Simulation summary

With finite-field PBEsol, we obtain for those unreacted N-H bonds that were held in place (9 per cell) around the step N-H* + HfCl4 → N-HfCl3* + HCl on NH$_{2}$/H-terminated GaN(10$\bar{1}$0) (one NH$_{2}$ on each surface Ga, one H on each surface N) (cell area 1.0 nm²) (remark: not checked against measurements; the product may have lower forms; each bond is taken as a local mode) a total IR int. of their str. modes (after step, out-of-plane E-field) of 74 km/mol.
With rev-vdW-DF2, we obtain for Fe_3 cluster on an h-BN monolayer (best structure from the search, no reaction with the substrate) (remark: the same calculation in r2SCAN+rVV10 missed its lab check) an energy released per atom when isolated adatoms aggregate into the cluster (positive if exothermic) of 1.70 eV, a reaction energy for cluster(N) → cluster(N−1) + isolated adatom, all adsorbed of 2.60 eV, an excess energy per atom relative to the bulk metal of 3.03 eV and an average binding energy per atom of the supported cluster, free-atom reference (positive = bound) of 2.00 eV.
With LAK on r2SCAN geometries, we obtain for a Ga atom (bonded to 5 O; 3.29 Å from the defect) at interstitial H (charge -1; as H on metal; nearest metals In at 1.9 Å, In at 1.9 Å, Ga at 3.2 Å, Ga at 3.3 Å and Ga at 3.3 Å) in amorphous oxide with a metal composition of In:Ga:Zn = 3:1:1 (remark: such values missed their lab check; a learned potential made the glass; usually not the lowest form at this charge) a C_Q(⁷¹Ga) of -20.1 MHz.
With PBEsol, we obtain for an SnS-type monolayer of PbGeSe2 (Ge and Se above, Pb and Se below) (relaxed from a polar start) (remark: not checked against measurements) a lattice parameter in the armchair direction of 4.338 Å, a lattice constant along the zigzag direction of 4.116 Å, a height difference h between the uppermost and lowermost atomic planes of 2.76 Å, a polar cation displacement along the armchair direction of 0.278 Å, a 2D electric polarization in the plane of the sheet of 239 pC/m and an electrostatic potential jump across the slab, top minus bottom vacuum of -0.941 V.